Simulation summary

bare (111)-oriented copper surface, ordered monolayer of the thiol C12H26S (R-SH → RS* + ½ H2, R = dodecyl), 5.21 molecules per square nanometre, with 2 in the computational cell; rev-vdW-DF2 (remark: not checked against measurements; without the metal adatoms that real thiolates bind); grafting energy per molecule from the vapour onto the ungrafted surface (favourable when negative) -2.05 eV; area-normalized reaction energy with respect to the uncoated substrate and the vapor (negative values favorable) -10.6 eV/nm²
clean monoclinic HfO2(-111), ordered monolayer of the thiol C10H5F17S (R-SH → RS* + H*, R = 1H,1H,2H,2H-perfluorodecyl, H* on a surface anion), 3.44 molecules per square nanometre, with 3 in the computational cell; r²SCAN+rVV10 on rev-vdW-DF2 geometries (remark: not checked against measurements; protons moved, so the layer isn't quite the equation's product); grafting energy per molecule from the vapour onto the ungrafted surface (favourable when negative) -2.28 eV
bare (110)-oriented molybdenum surface, ordered monolayer of the sulfonic acid C18H38O3S (R-SO3H → RSO3* + ½ H2, R = octadecyl), 4.77 molecules per square nanometre, with 1 in the computational cell; BEEF-vdW on rev-vdW-DF2 geometries (remark: not checked against measurements); grafting energy per molecule from the vapour onto the ungrafted surface (favourable when negative) -3.26 eV; φ (uncoated substrate) 4.79 eV
bare monoclinic WO3(001), ordered monolayer of the sulfonic acid C6H6O3S (R-SO3H → RSO3* + H*, R = phenyl, H* on a surface anion), 1.84 molecules per nm², 1 per cell; optB88-vdW on rev-vdW-DF2 geometries (remark: not checked against measurements; protons moved, so the layer isn't quite the equation's product); grafting energy per molecule from the vapour onto the ungrafted surface (favourable when negative) -1.67 eV
bare rutile TiO2(110), ordered monolayer of the thiol C4H10S (R-SH → RS* + H*, R = butyl, H* on a surface anion), 3.49 molecules per square nanometre, with 2 in the computational cell; rev-vdW-DF2 (remark: not checked against measurements; sensitive to the slab's thickness; protons moved, so the layer isn't quite the equation's product); grafting energy per molecule from the vapour onto the ungrafted surface (favourable when negative) -1.17 eV; area-normalized reaction energy with respect to the uncoated substrate and the vapor (negative values favorable) -4.1 eV/nm²
pristine α-Al2O3(0001), ordered monolayer of the phosphonic acid C12H24F3O3P (R-PO(OH)2 → RPO3H* + H*, R = 12,12,12-trifluorododecyl, H* on a surface anion), 3.83 molecules per square nanometre, with 3 in the computational cell; BEEF-vdW on rev-vdW-DF2 geometries (remark: not checked against measurements; includes a rearrangement of the surface); grafting energy per molecule from the vapour onto the ungrafted surface (favourable when negative) -3.91 eV
bare (110)-oriented tungsten surface, ordered monolayer of the phosphonic acid C6H6F9O3P (R-PO(OH)2 → RPO3H* + ½ H2, R = 1H,1H,2H,2H-perfluorohexyl), 2.83 molecules per square nanometre, with 1 in the computational cell; optB88-vdW on rev-vdW-DF2 geometries (remark: not checked against measurements); grafting energy per molecule from the vapour onto the ungrafted surface (favourable when negative) -3.17 eV
pristine (111) face of Cu2O, ordered monolayer of the phosphonic acid C12H11O3P (R-PO(OH)2 → RPO3H* + H*, R = biphenyl-4-yl, H* on a surface anion), 3.23 molecules per square nanometre, with 1 in the computational cell; optB88-vdW on rev-vdW-DF2 geometries (remark: not checked against measurements; a non-stoichiometric surface may be more stable; includes a rearrangement of the surface); grafting energy per molecule from the vapour onto the ungrafted surface (favourable when negative) -3.26 eV
bare Ru(0001), ordered monolayer of the phosphonic acid C2H7O3P (R-PO(OH)2 → RPO3H* + ½ H2, R = ethyl), 4.54 molecules per nm², 2 per cell; r²SCAN+rVV10 on rev-vdW-DF2 geometries (remark: not checked against measurements); grafting energy per molecule from the vapour onto the ungrafted surface (favourable when negative) -2.54 eV; φ (uncoated substrate) 5.16 eV